We ran ωB97M-V/SMD//B3LYP-D4 on the aqueous cleavage of the Ge-Si bond of Ge(OSiH3)2(SiH3)-SiH3 (a cluster model of SiGe under its native oxide) by OH⁻ (3 further explicit waters, etchant at 1 mol/L, associative path) (remark: this method missed its lab check; no saddle was found, so a constrained structure stands in for it) and found that its Gibbs free energy of TS2 (Ge–Si bond cleavage) relative to the separated reactants at 25 °C is 68.9 kJ/mol.
We ran r2SCAN+rVV10 on Mo(NtBu)2(NMe2)2 adsorbed on bare TiN(100) (molecularly adsorbed at 0.56 per nm²) (remark: this method missed its lab check) and found that its adsorption energy (negative if bound) is -4.38 eV.
We ran r2SCAN on C(Hf) in monoclinic HfO2 (space group P21/c, No. 14) (remark: this charge state isn't settled) and found that its μ_C in the PAW sphere at defect charge state q = +3 is 0.00 μ_B.
When Ga in place of one Si atom 4.5 Å below the Si-terminated CoSi2(111) surface is calculated with rev-vdW-DF2 (remark: this method missed its lab check on pure metals; the thin clean slab is slightly more stable with its upper planes slid), the substitution energy E_sub with GaH3 gas minus 3/2 H2 as the Ga reservoir and solid Si as the Si reservoir is -0.86 eV and the ΔE_seg (this site minus the equivalent site at 6.1 Å depth) is 0.00 eV.
We ran DD-PBE0 on HSE06 geometries on the C(i)–C(Si) complex in diamond cubic Si (space group Fd-3m, No. 227) (charge -1, spin 1/2, about C2v symmetry, nucleus: Si with 4 Si at 2.34 to 2.36 Å, 3.43 Å from the atom with the most spin, mean of 4 alike) (remark: the isotropic part lacks core polarization) and found that its ²⁹Si isotropic hyperfine coupling constant is -30.8 MHz and its anisotropic HF interaction constant b for ²⁹Si (defined by A∥ = a + 2b) is -3.24 MHz.
When [TaF4(OH)(H2O)] dissolved in water (six-coordinate octahedral, total spin 0) is calculated with ωB97M-V/SMD//B3LYP-D4 with 12 explicit outer waters, the sum of IAO charges on the outer-shell water molecules is 0.30 e.
When a C atom (bonded to 2 H, O and C; one of 4 alike) of gaseous tetraethoxygermane (Ge(OEt)4) (isolated molecule) is calculated with r2SCAN+rVV10, the carbon–hydrogen bond length is 1.09 Å, the carbon–oxygen bond length is 1.43 Å and the interatomic distance between bonded C atoms is 1.51 Å.
We ran HISS on an O vacancy with added N near the interface of SiO2 on Si0.5Ge0.5(001) strained to Si (at a depth of 0.3 Å in the Si0.5Ge0.5 from interface 1) (remark: one site in one model; shallow levels aren't counted) and found that its lowest-energy charge state with the Fermi level at the Si0.5Ge0.5 valence band edge is 0.00 e and its equilibrium charge state with E_F at the conduction band edge of Si0.5Ge0.5 is -1 e.
We ran r2SCAN on a free-standing (111) slab, 3.1 nm thick, of Cu (space group Fm-3m, No. 225) (slab of 15 atomic layers, ordered H adlayer (9 atoms/nm²) on the top surface, 300 K, transport along [10-1]) (remark: not checked against measurements) and found that its ballistic electrical conductance per unit width with a rigid -0.2 eV shift of the Fermi level is 32.5 G₀/nm, its ballistic electrical conductance per unit width with a rigid -0.1 eV shift of the Fermi level is 32.5 G₀/nm, its ballistic electrical conductance per unit width with a rigid +0.1 eV shift of the Fermi level is 32.1 G₀/nm and its ballistic electrical conductance per unit width with a rigid +0.2 eV shift of the Fermi level is 32.0 G₀/nm.
When the gas-phase dissociative ionization e⁻ + IrCl2(NH2) → IrCl(NH2)⁺ + Cl + 2 e⁻ is calculated with B2GP-PLYP-D3(BJ)//ωB97X-D3(BJ) (remark: not checked against measurements), the thermodynamic threshold energy at 0 K is 12.03 eV.
When the reaction MoI* → Mo* + I* on Si-terminated tetragonal MoSi2(112) is calculated with harmonic transition-state theory on optB88-vdW//rev-vdW-DF2 (remark: the same calculation in rev-vdW-DF2 missed its lab check on barriers), the 200 °C forward rate constant, log10(k/s⁻¹) is 3.9, the 300 °C forward rate constant, log10(k/s⁻¹) is 5.4, the 400 °C forward rate constant, log10(k/s⁻¹) is 6.4 and the log10 of the reverse rate coefficient in s⁻¹ per surface site at 300 °C, for unit coverages of the reacting species is 11.7.
When the surface step N2H4* + I* → NH2NH* + HI* on the (321) face of molybdenum is calculated with harmonic transition-state theory on RPBE//rev-vdW-DF2, the lg(k_f/s⁻¹) at 200 °C, site-normalised, unit coverages is -5.0, the lg(k_f/s⁻¹) at 300 °C, site-normalised, unit coverages is -1.9, the lg(k_f/s⁻¹) at 400 °C, site-normalised, unit coverages is 0.4 and the log10 of the reverse rate coefficient in s⁻¹ per surface site at 300 °C, for unit coverages of the reacting species is 9.5.
We ran RPBE-D3//r2SCAN+rVV10 on chlorine atom adsorbed on the clean (100) facet of NiO (coverage of 0.73 × 10¹⁴ cm⁻²) (remark: not checked against measurements; no Hubbard U) and found that its adsorption energy (negative if bound) is -2.57 eV and its adsorption energy E_ads, with ½ E(Cl2) as the adsorbate reference is -1.27 eV.
When a freestanding 1.07-nm-diameter nanowire oriented along the [110] direction of RhSi (space group P213, No. 198) (periodic Rh23Si23 cell of 46 atoms, current parallel to the wire, at 300 K) is calculated with PBEsol on rescaled r2SCAN geometries (remark: not checked against measurements), the Sharvin conductance at a Fermi-level offset of -0.2 eV is 0.910 G₀, the Sharvin conductance at a Fermi-level offset of -0.1 eV is 1.29 G₀, the Sharvin conductance at a Fermi-level offset of +0.1 eV is 1.43 G₀ and the Sharvin conductance at a Fermi-level offset of +0.2 eV is 1.15 G₀.
We ran transition-state theory on ωB97M-V//r2SCAN+rVV10 on tetrakis(dimethylamido)hafnium adsorbed on a full inhibitor layer of ethanol (bound by EtOH + OH* → C2H5O* + H2O; 5.4 per nm²) on non-crystalline Al2O3 with 7.2 surface OH groups per square nanometer (A = 1.11 nm², P = 10 Pa) (remark: not checked against measurements; one patch of a glass that a learned potential made; the slab has a lower form; with estimated vibrations) and found that its log10(θ) at adsorption-desorption equilibrium for the intact molecule, 250 °C, reactions ignored is -7.1.
We ran r2SCAN on an O atom (bonded to 2 Ga and 1 Zn; 3.98 Å from the defect) at an O vacancy holding one H (charge -1; as H on metal; the missing O was bonded to 2 In and 1 Ga; nearest metals Ga at 1.8 Å, In at 2.2 Å, Zn at 2.7 Å, Ga at 3.0 Å and In at 3.2 Å) in amorphous InGaZnO4 of low density (4.75 g/cm³) (remark: such values missed their lab check; a learned potential made the glass; it may ionize in a larger cell; metals trap two of the electrons, and in HSE06 such forms are almost never as stable as charge +1) and found that its ¹⁷O C_Q is 4.73 MHz and its asymmetry η_Q of the quadrupole coupling tensor is 0.44.
We ran PBE0-D3(BJ)//ωB97X-D3(BJ) on gaseous RuF(NH2)⁺ (quartet, cation of: amidofluororuthenium) (remark: the doublet is spin-contaminated, so the true gap may differ much) and found that its doublet–quartet electronic energy gap (E_D − E_Q) is 0.33 eV.
We ran rev-vdW-DF2 on the elementary step cyclo[CCH2CH2CHCHCH2CH2CH]* → cyclo[CCH2CH2CHCCH2CH2CH]* + H* on the Ir(111) surface and found that its d(C–H) at the transition state for the bond being cleaved is 1.40 Å, its magnitude of the TS imaginary frequency with the slab atoms held fixed is 396 1/cm, its net Bader charge on the adsorbate in the activated complex is -0.32 e and its ZPE(TS) − ZPE(reactant state) is -0.15 eV.
When the α-PbO2 phase of TiO2 with 1 tin in place of titanium per 8 formula units (cell and ions fully relaxed at 0 GPa, C2) is calculated with r2SCAN+rVV10 (remark: not checked against measurements; the α-PbO2-type cell's phonons weren't tested), the min(a, b, c) is 4.564 Å, the middle value of the three lattice constants is 4.920 Å, the longest cell parameter is 5.540 Å, the cell volume divided by the number of formula units is 31.10 Å3 and the maximum atomic displacement from ideal positions is 0.11 Å.
We ran G0W0 from r2SCAN + r2SCAN relaxation energies on Ni(Y) in YAl3N4 (space group Cm, No. 8) (ordered alloy) (remark: less sure for a partly filled d or f shell; a charge may not be stable; an unsure finite-size correction; the carriers may be the host's own; the host's gap may be too narrow; not converged with the cell's size; not checked against measurements) and found that its E(4+/3+) - E_VBM is -0.09 eV.
We ran HSE06 on Ga- and Nb-codoped o-ZrO2 (Pca2₁), Ga at 3.12% and Nb at 3.12% of the cation sublattice (zero external stress, one Zr30GaNbO64 SQS supercell, one domain, index 1 for the long axis and 3 for the polar axis, pointing along P relative to fluorite) (remark: not checked against measurements) and found that its d33 piezoelectric coefficient is -1.7 pm/V, its d31 piezoelectric coefficient is -6.9 pm/V, its d32 piezoelectric coefficient is -2.6 pm/V, its d15 piezoelectric coefficient is -5.8 pm/V, its d24 piezoelectric coefficient is 8.4 pm/V and its effective piezoelectric coefficient d33,f of a clamped film along c is -4.03 pm/V.
We ran binary-encounter-Bethe (BEB) theory on Hartree-Fock orbitals with an ωB97M-V threshold on gaseous ZrF4(AsH3) (name: (arsine)tetrafluorozirconium) (remark: not checked against measurements; Hartree-Fock's electronic state may differ from DFT's) and found that its total electron impact ionisation cross-section at 100 eV is 11.0 Å², its total electron impact ionisation cross-section at 200 eV is 9.68 Å², its total electron impact ionisation cross-section at 500 eV is 6.19 Å² and its total electron impact ionisation cross-section at 1000 eV is 3.89 Å².
We ran PBEsol on m-ZrO2 (P21/c) (pinned to the (101) surface mesh of the polar phase at +1% biaxial strain, own lowest-energy film orientation) (remark: not checked against measurements) and found that its mean static k value at fixed strain is 24.0, its static permittivity normal to the film (at fixed strain, with its long axis in the film's plane and its twofold axis at about 45° to the film's normal) is 24.6, its ε_∞ (mean) is 5.50, its minimum principal value of the static relative permittivity tensor at fixed strain is 19.9, its intermediate principal low-frequency dielectric constant at constant strain, ionic plus electronic is 24.5 and its maximum principal value of the clamped static dielectric tensor (constant strain) is 27.4.
We ran r2SCAN+rVV10 on a free-standing (010) nanosheet of β-Ga2O3 (C2/m) containing 10 layers of cations (top and bottom surfaces each with 10 H2O added per 69 Å², Miller indices of the 12.2 × 3.0 × 5.8 Å cell) (remark: not checked against measurements) and found that its layer-averaged cation Bader charge (cation layer 1 from the surface, mean of top and bottom) is 1.96 e, its layer-averaged cation Bader charge (cation layer 2 from the surface, mean of top and bottom) is 1.96 e, its layer-averaged cation Bader charge (cation layer 3 from the surface, mean of top and bottom) is 1.96 e, its layer-averaged cation Bader charge (cation layer 4 from the surface, mean of top and bottom) is 1.95 e and its layer-averaged cation Bader charge (cation layer 5 from the surface, mean of top and bottom) is 1.95 e.
When the gas-phase dissociative electron attachment e⁻ + MeOH → CH2OH⁻ + H (parent molecule: methanol) is calculated with r2SCAN-D4//ωB97X-D3(BJ) (remark: not checked against measurements), the thermodynamic threshold energy at 0 K is 4.27 eV.
We ran DD-PBE0 on oxygen vacancy in amorphous mixed Ga–Zn oxide, metal ratio Ga:Zn = 1:2 (sample #5, 156 atoms) (remark: a learned potential made the glass; not checked against measurements) and found that its E_CBM − ε(+2/0), each charge state in its own ground-state site is 0.65 eV.
When an In atom (bonded to 6 O; 3.47 Å from the defect) at an O vacancy (charge +2; the missing O was bonded to 2 In and 1 Ga; nearest metals Ga at 1.8 Å, In at 2.5 Å, In at 2.6 Å, In at 2.9 Å and In at 3.4 Å) in amorphous oxide of In and Ga in the atomic ratio 2:1 is calculated with r2SCAN (remark: such values missed their lab check, which had only other elements; a learned potential made the glass; includes a lasting rearrangement of the glass), the nuclear quadrupole interaction constant C_Q(¹¹⁵In) is 176 MHz and the asymmetry η_Q of the quadrupole coupling tensor is 0.59.
When the removal of one fluorine atom from an isolated AsOF3 molecule to leave AsOF2 is calculated with CCSD(T)//ωB97X-D3(BJ) (remark: not checked against measurements), the bond dissociation energy (BDE) at 0 K is 4.61 eV.
We ran r2SCAN+rVV10 on a surface N atom (bonded to 2 H and Si, and to Hf of the adsorbate; donating an H bond to N; 0.1 Å above the adsorbate-free surface's top heavy atom) beside intact adsorbed Hf(OiPr)4 on NH2- and NH-covered beta-phase Si3N4(0001) (6.0 and 6.0 per nm², respectively) (coverage 0.67 × 10¹⁴ cm⁻²) and found that its nitrogen–hydrogen bond length is 1.02 Å, its nitrogen–silicon bond length is 1.77 Å, its r(N_surf–Hf_ads) is 2.40 Å and its H···N hydrogen-bond length (as donor) is 2.15 Å.
We ran r2SCAN on Mo substituting for Ni at the Σ3 (111)[1-10] symmetric tilt grain boundary in NiAl with the CsCl structure (A = 0.57 nm² per solute) (remark: not checked against measurements) and found that its Rice-Wang change in cleavage work per impurity atom (negative when embrittling), impurity at its minimum-energy site on either cleaved surface is -0.08 eV, its areal change in separation energy caused by the solute, for the most favorable site on either fracture surface is -0.02 J m⁻² and its E(solute at its most stable site on either fracture surface) − E(solute substituted in bulk NiAl) is -0.47 eV.
We ran ωB97M-V//ωB97X-D3(BJ) on the gas-phase ligand exchange SiBr4 + BH3 → SiHBr3 + BH2Br and found that its Eckart tunnelling factor κ at 100 °C for the highest TS is 1, its Eckart tunnelling factor κ at 200 °C for the highest TS is 1, its Eckart tunnelling factor κ at 300 °C for the highest TS is 1 and its Eckart tunnelling factor κ at 400 °C for the highest TS is 1.
We ran r2SCAN (VASP) on Ge-site Ti at the (111) ISF in Ge (space group Fd-3m, No. 227) (q = 0) (remark: not checked against measurements) and found that its segregation energy at the site closest to the fault plane (negative = bound) is -0.177 eV and its Δγ per 1% of sites (dilute random solution estimate) is -7.5 mJ/m².